| compound | symmetry | theory | result |
|---|---|---|---|
| Si4C3Sn | P3m1 | PET-MAD-S 1.6 (machine-learned potential) | second-order elastic constant C44 88.70 GPa; highest Gamma-point phonon wavenumber of the calculated cell 821.9 cm⁻¹ |
| CdZnNCl | R3m, #160 | MACE-MPA-0 (machine-learned potential) | second-order elastic constant C44 2.07 GPa |
| Sr3Ti2RuO9 | P-3m1 | MACE-MPA-0 (machine-learned potential) | second-order elastic constant C44 82.38 GPa; ν (Hill average) 0.289; polycrystalline longitudinal elastic wave velocity v_l 7.135 km/s; shear sound speed (polycrystalline) 3.887 km/s; θ_D from elastic constants 557.7 K |
| Sr2ScVO6 | I4/m, #87 | CHGNet 0.3.0 (machine-learned potential) | second-order elastic constant C44 69.61 GPa; ν (Hill average) 0.294; polycrystalline longitudinal elastic wave velocity v_l 6.953 km/s; shear sound speed (polycrystalline) 3.758 km/s; θ_D from elastic constants 536.4 K |